DFT results

* ZrV2Se4Te2 in P3m1, no spin: r2SCAN+rVV10 DOS within ~0.4 eV of EF 0.698 states/eV per atom
* SrCr4Se8 in R-3m, spins ferromagnetic: DFT (PBEsol) DOS within ~0.4 eV of EF 0.527 states/eV per atom, spin polarization near the Fermi level 85.36 %, highest spin magnetic moment among all atomic sites 2.723 Bohr magnetons
* TaPt3Se6Te2 in P3m1: r2SCAN+D3(BJ) DOS within ~0.4 eV of EF 0.405 states/eV per atom
* 9R-barium ruthenate, +0.75% uniaxial strain along [1-100]: DFT (r2SCAN) DOS within ~0.4 eV of EF 0.592 states/eV per atom, elastic strain energy 0.288 meV per atom, axial stress under uniaxial loading (tensile positive) 1.080 GPa
* LaNi7O12 in Im-3, at 9 GPa: DFT (r2SCAN) (remark: doubtful) DOS within ~0.4 eV of EF 0.279 states/eV per atom, spin polarization near the Fermi level 4.54 %
* In2SnSe in Amm2: hybrid DFT (HSE06) (remark: doubtful) DOS within ~0.4 eV of EF 0.263 states/eV per atom
* bismuth dioxide (BiO2) in Fm-3m: AM05 DOS within ~0.4 eV of EF 0.574 states/eV per atom
* Ba5Mn5O13 in P4/m, on the lattice of Sr5Mn5O13: r2SCAN+rVV10 DOS within ~0.4 eV of EF 0.081 states/eV per atom, spin polarization near the Fermi level 99.99 %, highest spin magnetic moment among all atomic sites 3.237 Bohr magnetons